Calculated properties

Formula  Symmetry  Method  ΔH_f [eV/atom]
Ba6S5Te  C2/m  PET-OMAD-S (machine-learned potential)  -2.03